DFT results

PET-OMat-S (machine-learned potential) run on RuCo3Si8 (R-3m), +2.4% [1-100] uniaxial strain, lateral dimensions fixed finished: energy relative to the unstrained cell = 4.437 meV/atom, uniaxial stress, positive in tension = 4.312 GPa
EAM (force field) run on FePtNi6 (P4/mmm), (001) biaxial strain, ε = +4.5% finished: energy relative to the unstrained cell = 13.75 meV/atom, mean in-plane stress, positive in tension = 3.154 GPa
PBE run on TiWO5 (Pmn21), +1.2% biaxial strain in the (001) plane finished: energy relative to the unstrained cell = 2.454 meV/atom, mean in-plane stress, positive in tension = 2.600 GPa
MACE-MPA-0 (machine-learned potential) run on AgIn (P3m1), (0001) biaxial strain, ε = +0.8% finished: energy relative to the unstrained cell = 0.446 meV/atom, mean in-plane stress, positive in tension = 0.404 GPa
PET-OMAD-S+D3(BJ) (machine-learned potential) run on Cd2AsI (P3m1), sheared by +1.5% between the [0001] and [1-100] axes finished: energy relative to the unstrained cell = 0.013 meV/atom, shear stress = 0.007 GPa
GFN1-xTB (tight binding) run on GeSi2 (C2/m), (001) biaxial strain, ε = -1.5% finished: energy relative to the unstrained cell = 4.628 meV/atom, mean in-plane stress, positive in tension = -2.196 GPa
MACE-MPA-0 (machine-learned potential) run on Sn4S5Se3 (R3m), (0001) biaxial strain, ε = +0.8% finished: energy relative to the unstrained cell = 0.784 meV/atom, mean in-plane stress, positive in tension = 0.629 GPa
PET-OMat-S (machine-learned potential) run on GaBP2 (P3m1), ε_biax = +1% in the (0001) plane, all other strains zero finished: energy relative to the unstrained cell = 2.375 meV/atom, mean in-plane stress, positive in tension = 2.283 GPa
SevenNet-l3i5+D3(BJ) (machine-learned potential) run on trigonal Te (P3221), uniaxially strained by +2.4% along [0001] (remark: doubtful: it relaxed to a cell whose proportions differ from the given one's by over 8%) finished: energy relative to the unstrained cell = 0.142 meV/atom, uniaxial stress, positive in tension = 0.062 GPa
LDA run on Bi2Ru2O7 pyrochlore, (110) biaxial strain, ε = -1.5% finished: energy relative to the unstrained cell = 6.879 meV/atom, mean in-plane stress, positive in tension = -6.135 GPa
SevenNet-l3i5 (machine-learned potential) run on Li2MnTa3O8 (R3m), +3% uniaxial strain along [0001] finished: energy relative to the unstrained cell = 2.932 meV/atom, uniaxial stress, positive in tension = 2.649 GPa
PET-OMat-S+D3(BJ) (machine-learned potential) run on Sc7InN8 (P2/m), ε_biax = +3% in the (001) plane, all other strains zero finished: energy relative to the unstrained cell = 30.38 meV/atom, mean in-plane stress, positive in tension = 13.35 GPa
LDA run on Ge9Si (R3m), +2% uniaxial strain along [11-20] finished: energy relative to the unstrained cell = 3.518 meV/atom, uniaxial stress, positive in tension = 2.511 GPa
MACE-MPA-0 (machine-learned potential) run on C15 ZrFe2, -2.25% [110] uniaxial strain, lateral dimensions fixed finished: energy relative to the unstrained cell = 6.046 meV/atom, uniaxial stress, positive in tension = -5.893 GPa
PET-OMat-S (machine-learned potential) run on NbCoAl2 (P4/mmm), sheared by +2.25% between the [110] and [001] axes finished: energy relative to the unstrained cell = 2.324 meV/atom, shear stress = 2.264 GPa
GFN1-xTB (tight binding) run on beta-Si3N4 (P63/m), (0001) biaxial strain, ε = -1.5% finished: energy relative to the unstrained cell = 6.604 meV/atom, mean in-plane stress, positive in tension = -6.306 GPa